First-principles data

When Mo(110) surface under thermal ALD of Mo with MoCl4, HI and H2 supplied in turn (doses: 10 Pa for 2 s then 100 Pa for 10 s then 100 Pa for 10 s, with 5 s purges) is calculated with a mean-field microkinetic model on optB88-vdW//rev-vdW-DF2 (worse than guessing on published processes) (remark: this model missed its lab check; no growth of Mo, with solid MoI2 favoured; that may be false, as this functional puts deposition too far uphill), the net GPC (Mo, 100 °C) is 0.017 atoms/nm².